formula & symmetry & system & theory & result \\
\hline
monoclinic magnesium nickel oxide (Mg2NiO3) & C2/m & - & r²SCAN+U & rigidity modulus 126 GPa; elastic modulus (E) 307 GPa \\
YIn7Ge7O24(CO4) & P1 & - & r2SCAN & formation energy -1.9 eV per atom \\
Os2SbP7 & P1 & - & r²SCAN+rVV10 & magnetic moment per atom 0.0 μ_B/atom \\
ZrMnAl & Imma & compare: structure & RPBE against the same structure relaxed again & ΔE (RPBE) relative to the lower-lying structure in the trial report 19 meV atom⁻¹ \\
triclinic MgNiAl6V8O32 & P1 & - & r²SCAN+rVV10 & bulk modulus B_0 62 GPa \\
tetragonal Zn9O8F2(0 0 1) surface & P-4m2 & - & r2SCAN & surface energy 0.1 J/m^2 \\
cubic PdGe4O4 & F-43m & - & r²SCAN+rVV10 & volumetric mass density 3.59 g/cm3; energy above the convex hull of competing phases 354 meV atom⁻¹; cohesive energy 4.58 eV per atom \\
cubic nickel silicide (NiSi2) & Fm-3m & neutral silicon vacancy (V_Si) & r2SCAN & energy to create a vacancy of the most electronegative constituent 0.28 eV; total magnetic moment change ΔM upon vacancy formation 0.00 Bohr magnetons \\